First-principles data

| compound | space group | case | method | remark | total magnetization of the cell [Bohr magnetons] | largest single-site spin moment (m_max) [Bohr magnetons] |
|---|---|---|---|---|---|---|
| Sc5In2N7 | Immm | Hg substituting for In, 1 in 4 | r2SCANh | doubtful | 0.000 | 0.000 |
| Mg5ZnO6 | C2/m, No. 12 | substitutional nitrogen impurity at the oxygen site (next to 5 Mg and 1 Zn), 8.33% N doping | PBE+D3 | - | 1 | 0.548 |